compound; space group; case; theory; calculated energy band gap [eV]
Y3AuZn2; P-3m1; (11-20) facet, 5.0 Å thick film; HSE; 0.00
KAuBr3; C2/m; (100) facet, 16.2 Å thick film; HISS; 1.35
LuFe2Si2; I4/mmm; (100) facet, 5.8 Å thick film; r²SCAN; 0.00
MnFe2Ge; F-43m; -; DFT-LDA; 0.00
PoSe3; Im-3m; -; HSE12s; 0.00
YCuAs2; I4/mmm; -; r²SCAN; 0.00
ordered PbTe0.2Se0.8; P-1; -; HSE; 0.89
MgIn2; Cm; (010) facet, 10.0 Å thick film; HSEsol; 0.00